DFT results

The (010) surface of Na2ZnGeO4 (space group Pc) was studied in r²SCAN+rVV10, where its surface energy per unit area equals 0.74 J m⁻². InGa3O6 (space group Cm) was studied in r²SCAN (remark: or more), where its highest hole effective mass in any crystal direction equals 50 m₀. Within LDA, the (001) surface of Ti5VRh6 (space group Immm) is found to have a workfunction of 4.56 eV. The (01-15) surface of Sr3Nb2O8 (space group R-3m) was studied in r²SCAN, where its surface energy per unit area equals 0.72 J m⁻². Within the study of adsorption in HSE06 (starting from r²SCAN+rVV10's structures), the (100) surface of ScNbNi2Sn2 (space group I-42d) (slab: large) is found to have an E_ads of CO (HSE06) of -2.15 eV. Within r²SCAN, Ti2MoC2 (space group C2/m) is found to have a volume per atom of 11.8 Å³/atom. Within r²SCAN+rVV10, CsNb6Te8 (space group P-3) is found to have a ΔH_f of -0.65 eV/atom. Within r²SCAN+U, alpha-NiMoO4 (space group C2/m) is found to have a volume per atom of 12.3 Å³/atom. Within r²SCAN+U, a neutral vacant oxygen site (Va_O) in Cs2CoSiO4 (space group Cmc21) (O-rich conditions) is found to have a defect formation enthalpy ΔH_f of 5.60 eV. BiSe2 (space group C2/m) was studied in optB86b-vdW, where its theoretical electronic band gap equals 0.59 eV. Within r²SCAN+rVV10, La2Rh4SnSb3 (space group P-4m2) is found to have a bulk modulus of 128 GPa. Within r²SCAN, HfAl (space group Fm-3m) is found to have a magnetic moment of 0.00 μ_B/atom. Within r²SCAN, the (20-21) surface of Sc2Pd3Ag3 (space group P63/mmc) is found to have a surface energy per unit area of 1.29 J m⁻². HgAu2GeSe3S (space group Cm) was studied in HSE06+D3, where its theoretical electronic band gap equals 0.91 eV. Within r²SCAN, the (01-12) surface of Ca3Al2O6 (space group R-3) is found to have a surface energy per unit area of 1.20 J m⁻². Within r²SCAN, the (110) surface of DyAl (space group Pm-3m) is found to have a surface energy per unit area of 1.18 J m⁻². Within r²SCAN, the (-121) surface of Be8Sn7SiAs12P4 (space group P1) is found to have a surface energy per unit area of 0.91 J m⁻². A neutral vacant gallium site (Va_Ga) in CaGaP (space group Pnma) was studied in r²SCAN, where its ΔM_tot per vacancy equals 0.00 μB. When Zn2SnO4 (spinel, Fd-3m) is measured, the density is 6.393 g/cm³ (X-ray density). Within r²SCAN+rVV10, Zn2SnO4 (space group P4122) is found to have a density ρ of 6.47 g/cm³, an energy relative to competing phases of 2 meV per atom and an E_coh of 4.36 eV/atom. KCuTe (space group P63/mmc) (gap: HSE06, wavelength: 589, thickness: 500) was studied in r²SCAN with spin-orbit coupling, by independent particles and with the shift to HSE06's gap, where its spread of the absorption onset energy E_onset between polarisations (with SOC) equals 1.78 eV, its α_SOC(589 nm) equals 4.44 per μm, its solar cell efficiency limit η_max at 500 nm absorber thickness including spin-orbit interaction equals 27.3 % and its ion-clamped dielectric constant (independent-particle approximation, SOC included) equals 6.15. The (010) surface of BiScO4 (space group Cmmm) (against: Si) was studied in band alignment in G0W0 (on r²SCAN's bands), where its G₀W₀ ionisation potential (IP) equals 8.70 eV, its electron affinity χ at the G_0W_0 level equals 6.73 eV, its G0W0 electron injection barrier from Si at the most stable facet equals -2.11 eV, its VBO relative to Si (G_0W_0, lowest-energy facet, positive for a VBM below that of Si) equals 2.76 eV and its minimum band offset relative to Si (G0W0) equals -2.11 eV. The (001) surface of barite-type KClO4 was studied in r²SCAN+rVV10, where its electron affinity χ from a semilocal functional equals 1.03 eV and its ionisation potential from a semi-local functional equals 7.83 eV. Within r²SCAN, Co17Ni12 (space group I-43m) is found to have a theoretical electronic band gap of 0.00 eV. Hydrogen at an interstitial site (H_i) in ZrTiO4 (space group P21212) was studied in r²SCAN, against HSE06's band edges, where its donor ionisation energy (E_C − E_D) equals 0.64 eV, its ionisation energy of the defect's deepest level with respect to the closer band edge equals 0.64 eV and its formation energy of H_i⁺ at the VBM relative to H2 gas equals -2.42 eV.